Simulation summary

Pb3HgSe2Te2 (Amm2) was studied in mBJ, where its onset of the high-absorption region (α ≥ 10/μm) equals 1.607 eV, its reflectance at 589 nm equals 48.55 %, its refractive index at a wavelength of 589 nm equals 4.869, its imaginary part of the refractive index at 589 nm equals 1.847, its refractive index at a wavelength of 193 nm equals 1.277 and its imaginary part of the refractive index at 193 nm equals 1.599.

Within DFT (PBEsol), AlAs₂GaN₄ (I4̄) is found to have a reflectance at 589 nm of 32.58 %, a refractive index at a wavelength of 589 nm of 2.434, an imaginary part of the refractive index at 589 nm of 1.627, a refractive index at a wavelength of 193 nm of 2.065 and an imaginary part of the refractive index at 193 nm of 2.103.

Within HSE06+D3(BJ), HfS₂SnTe₂ (P3̄m1) is found to have a calculated electronic band gap of 0.00 eV.

Within GFN1-xTB (tight binding), Ru₇Zr (Fm3̄m) is found to have a modulus of rigidity (Hill average) of 94.50 GPa, a Young's modulus (Voigt–Reuss–Hill average) of 237.8 GPa, a c11 of 238.3 GPa, a c12 of 127.0 GPa, a c44 of 134.7 GPa and a Poisson's ratio (Hill) of 0.258.